- magnesium orthotellurate [R3], hydrogen interstitial: DD-RSH-CAM (remark: further charges may be stable) E(-1/+1) - E_VBM 5.63 eV, E_CBM - E(-1/+1) 1.40 eV